Calculated properties

We ran DFT (r2SCAN) on cubic pyrochlore Tb2Ge2O7 and found that its aa component of the lattice thermal conductivity tensor at room temperature (BTE with r2SCAN force constants) is 5.96 W/mK, its κ_lat,b (300 K, BTE, r2SCAN) is 5.96 W/mK, its c-axis lattice thermal conductivity at room temperature from the Boltzmann transport equation with r2SCAN is 5.96 W/mK, its MFP below which phonons contribute 50% of κ_lat at room temperature (r²SCAN, BTE) is 57.8 nm, its κ_L (avg., isotopically pure, 300 K, r2SCAN-BTE) is 5.98 W/mK and its 4ph scattering rate Γ_4ph normalised by the total rate for heat-carrying modes at room temperature (BTE with r2SCAN force constants) is 9.6 %.
We ran DFT (r2SCAN) on Sr2CaO3 (Fddd) and found that its aa component of the lattice thermal conductivity tensor at room temperature (BTE with r2SCAN force constants) is 6.31 W/mK, its κ_lat,b (300 K, BTE, r2SCAN) is 6.66 W/mK, its c-axis lattice thermal conductivity at room temperature from the Boltzmann transport equation with r2SCAN is 5.69 W/mK, its MFP below which phonons contribute 50% of κ_lat at room temperature (r²SCAN, BTE) is 79.6 nm, its κ_L (avg., isotopically pure, 300 K, r2SCAN-BTE) is 6.23 W/mK and its 4ph scattering rate Γ_4ph normalised by the total rate for heat-carrying modes at room temperature (BTE with r2SCAN force constants) is 6.2 %.
When the lithium zinc indium telluride LiZn2InTe4 (I-42m) is calculated with r²SCAN+rVV10, the aa component of the lattice thermal conductivity tensor at room temperature (BTE with r2SCAN force constants) is 7.14 W/mK, the κ_lat,b (300 K, BTE, r2SCAN) is 7.14 W/mK, the c-axis lattice thermal conductivity at room temperature from the Boltzmann transport equation with r2SCAN is 6.84 W/mK, the MFP below which phonons contribute 50% of κ_lat at room temperature (r²SCAN, BTE) is 174.5 nm, the κ_L (avg., isotopically pure, 300 K, r2SCAN-BTE) is 7.19 W/mK and the 4ph scattering rate Γ_4ph normalised by the total rate for heat-carrying modes at room temperature (BTE with r2SCAN force constants) is 20.9 %.
We ran DFT (r2SCAN) on the magnesium cadmium sulfide MgCd2S3 (Cmc21) and found that its aa component of the lattice thermal conductivity tensor at room temperature (BTE with r2SCAN force constants) is 6.02 W/mK, its κ_lat,b (300 K, BTE, r2SCAN) is 6.70 W/mK, its c-axis lattice thermal conductivity at room temperature from the Boltzmann transport equation with r2SCAN is 7.38 W/mK, its MFP below which phonons contribute 50% of κ_lat at room temperature (r²SCAN, BTE) is 178.0 nm, its κ_L (avg., isotopically pure, 300 K, r2SCAN-BTE) is 6.85 W/mK and its 4ph scattering rate Γ_4ph normalised by the total rate for heat-carrying modes at room temperature (BTE with r2SCAN force constants) is 17.1 %.
When the scandium silver oxide Sc3AgO (I4/mcm) is calculated with DFT (r2SCAN) (remark: without scattering by electrons; metallic, and in good metals electrons carry most of the heat; the lattice part leaves out scattering by electrons, so may be too high), the aa component of the lattice thermal conductivity tensor at room temperature (BTE with r2SCAN force constants) is 4.31 W/mK, the κ_lat,b (300 K, BTE, r2SCAN) is 4.31 W/mK, the c-axis lattice thermal conductivity at room temperature from the Boltzmann transport equation with r2SCAN is 5.09 W/mK, the κ_L (avg., isotopically pure, 300 K, r2SCAN-BTE) is 4.58 W/mK and the r2SCAN Boltzmann-transport lattice thermal conductivity κ_l along the best-conducting direction at room temperature is 5.09 W/mK.
When BeAu2SiTe4 (I-4) is calculated with r²SCAN+rVV10, the aa component of the lattice thermal conductivity tensor at room temperature (BTE with r2SCAN force constants) is 0.43 W/mK, the κ_lat,b (300 K, BTE, r2SCAN) is 0.43 W/mK, the c-axis lattice thermal conductivity at room temperature from the Boltzmann transport equation with r2SCAN is 0.33 W/mK, the MFP below which phonons contribute 50% of κ_lat at room temperature (r²SCAN, BTE) is 6.1 nm, the κ_L (avg., isotopically pure, 300 K, r2SCAN-BTE) is 0.41 W/mK and the r2SCAN+rVV10 four-phonon scattering fraction for heat-carrying modes at room temperature is 29.8 %.
When ZrI2 (R3m) is calculated with r²SCAN+rVV10, the aa component of the lattice thermal conductivity tensor at room temperature (BTE with r2SCAN force constants) is 13.14 W/mK, the κ_lat,b (300 K, BTE, r2SCAN) is 13.14 W/mK, the c-axis lattice thermal conductivity at room temperature from the Boltzmann transport equation with r2SCAN is 1.22 W/mK, the MFP below which phonons contribute 50% of κ_lat at room temperature (r²SCAN, BTE) is 70.8 nm, the κ_L (avg., isotopically pure, 300 K, r2SCAN-BTE) is 9.23 W/mK and the 4ph scattering rate Γ_4ph normalised by the total rate for heat-carrying modes at room temperature (BTE with r2SCAN force constants) is 4.8 %.
When PrB3O6 (C2/c) is calculated with r²SCAN+rVV10, the aa component of the lattice thermal conductivity tensor at room temperature (BTE with r2SCAN force constants) is 7.89 W/mK, the κ_lat,b (300 K, BTE, r2SCAN) is 3.86 W/mK, the c-axis lattice thermal conductivity at room temperature from the Boltzmann transport equation with r2SCAN is 4.56 W/mK, the MFP below which phonons contribute 50% of κ_lat at room temperature (r²SCAN, BTE) is 19.9 nm, the κ_L (avg., isotopically pure, 300 K, r2SCAN-BTE) is 6.57 W/mK and the 4ph scattering rate Γ_4ph normalised by the total rate for heat-carrying modes at room temperature (BTE with r2SCAN force constants) is 12.0 %.
When spinel CdAl2S4 is calculated with DFT (r2SCAN), the aa component of the lattice thermal conductivity tensor at room temperature (BTE with r2SCAN force constants) is 7.33 W/mK, the κ_lat,b (300 K, BTE, r2SCAN) is 7.33 W/mK, the c-axis lattice thermal conductivity at room temperature from the Boltzmann transport equation with r2SCAN is 7.33 W/mK, the MFP below which phonons contribute 50% of κ_lat at room temperature (r²SCAN, BTE) is 75.7 nm, the κ_L (avg., isotopically pure, 300 K, r2SCAN-BTE) is 7.41 W/mK and the 4ph scattering rate Γ_4ph normalised by the total rate for heat-carrying modes at room temperature (BTE with r2SCAN force constants) is 4.0 %.
When Sr2AlO3F (P4/nmm) is calculated with DFT (r2SCAN), the aa component of the lattice thermal conductivity tensor at room temperature (BTE with r2SCAN force constants) is 8.55 W/mK, the κ_lat,b (300 K, BTE, r2SCAN) is 8.55 W/mK, the c-axis lattice thermal conductivity at room temperature from the Boltzmann transport equation with r2SCAN is 2.89 W/mK, the MFP below which phonons contribute 50% of κ_lat at room temperature (r²SCAN, BTE) is 20.3 nm, the κ_L (avg., isotopically pure, 300 K, r2SCAN-BTE) is 6.68 W/mK and the 4ph scattering rate Γ_4ph normalised by the total rate for heat-carrying modes at room temperature (BTE with r2SCAN force constants) is 8.6 %.
We ran DFT (r2SCAN) on Ga2AlN3 (Imm2) and found that its aa component of the lattice thermal conductivity tensor at room temperature (BTE with r2SCAN force constants) is 149.66 W/mK, its κ_lat,b (300 K, BTE, r2SCAN) is 113.80 W/mK, its c-axis lattice thermal conductivity at room temperature from the Boltzmann transport equation with r2SCAN is 116.79 W/mK, its MFP below which phonons contribute 50% of κ_lat at room temperature (r²SCAN, BTE) is 377.4 nm, its κ_L (avg., isotopically pure, 300 K, r2SCAN-BTE) is 136.74 W/mK and its 4ph scattering rate Γ_4ph normalised by the total rate for heat-carrying modes at room temperature (BTE with r2SCAN force constants) is 2.4 %.
We ran r²SCAN+rVV10 on ZrOTe (P4/nmm) and found that its aa component of the lattice thermal conductivity tensor at room temperature (BTE with r2SCAN force constants) is 13.60 W/mK, its κ_lat,b (300 K, BTE, r2SCAN) is 13.60 W/mK, its c-axis lattice thermal conductivity at room temperature from the Boltzmann transport equation with r2SCAN is 2.10 W/mK, its MFP below which phonons contribute 50% of κ_lat at room temperature (r²SCAN, BTE) is 57.1 nm, its κ_L (avg., isotopically pure, 300 K, r2SCAN-BTE) is 9.97 W/mK and its 4ph scattering rate Γ_4ph normalised by the total rate for heat-carrying modes at room temperature (BTE with r2SCAN force constants) is 4.0 %.